DFT results

crystal	space group	theory	result
Ti3VNi2 intermetallic	Pmma	DFT-r2SCAN	C44 10.9 GPa; C55 42.2 GPa; C66 60.4 GPa
scandium manganese iron carbide Sc2Mn4Fe3C3	C2/c	DFT-r2SCAN	shortest Mn–C distance 1.93 Å; shortest Sc–C distance 2.28 Å; d_NN(Fe–Fe) 2.55 Å